PBEsol on rescaled r²SCAN geometries run on W (space group Im-3m), self-supporting film (orientation (110), thickness 1.12 nm), 5 atomic layers thick, top surface covered by an ordered oxygen overlayer at 7 atoms nm⁻² (remark: not checked against measurements) finished: oxygen adsorption energy ΔE_ads per adatom (referenced to ½ O2, negative if favorable, without zero-point correction) = -4.33 eV